Simulation summary

ScWN3 in R3c by r2SCAN + spin-orbit coupling → undoped Seebeck coefficient at 900 K in the density-of-states scattering model -918 μV/K